Simulation summary

hydroxylated monoclinic ZrO2(001), with 7.5 bridging OH per nm², Hf atom (in C4H13HfN2O; bonded to 2 N and O, and to 3 O of the surface) of the adsorbed product of the step O-Hf(NMe2)3* + H2O → O-Hf(NMe2)2(OH)* + HNMe2 (earlier: Hf(NMe2)4 binds at O-H and loses NMe2 as HNMe2), coverage 0.93 per nm² by r²SCAN on r²SCAN+rVV10 geometries (remark: the product may have lower forms) => atoms-in-molecules (AIM) charge on Hf in the ground state 2.54 e, Bader atomic charge q(Hf) in the core-hole final state, hole charge counted 2.61 e, extra electrons in the adsorbate's Bader volumes with the core hole relative to the ground state (overestimate of charge transfer) 0.31
am-HfO2 with a surface F concentration of 6.7 at./nm², surface Hf atom (bonded to 6 O, and to Cl of the adsorbate; 3.5 Å below the adsorbate-free surface's top heavy atom) beside reacted Si2Cl6 (split into Cl5FSi2 (with F from the slab, on Hf) and Cl (on Hf)), at a coverage of 0.84/nm² by r²SCAN on r²SCAN+rVV10 geometries (remark: one small patch, and a learned potential made the glass; the surface is metastable, as it has a lower form; other products may be lower) => atoms-in-molecules (AIM) charge on Hf in the ground state 2.61 e, Bader atomic charge q(Hf) in the core-hole final state, hole charge counted 2.74 e
surface of dried amorphous SiO2, with exposed Si atoms under strain and 1.4 free OH per square nanometre, Hf atom (bonded to 2 H and 12 C) of intact adsorbed HfCp2Me2, at a coverage of 0.69/nm² by r²SCAN on r²SCAN+rVV10 geometries (remark: one small patch, and a learned potential made the glass; the surface is metastable, as it has a lower form; partly dissociated, with a bond stretched by over 18%; at best metastable, as a reacted form is lower) => atoms-in-molecules (AIM) charge on Hf in the ground state 2.11 e, Bader atomic charge q(Hf) in the core-hole final state, hole charge counted 1.97 e, extra electrons in the adsorbate's Bader volumes with the core hole relative to the ground state (overestimate of charge transfer) 0.11
cubic Y2O3, Zr_Y–Hf_Y center, charge 0, on the Y site with 6 O at 2.25 to 2.33 Å, atom: Hf with 6 O at 2.02 to 2.21 Å, part of the defect by r²SCAN => QTAIM atomic charge of Hf in the ground state 2.59 e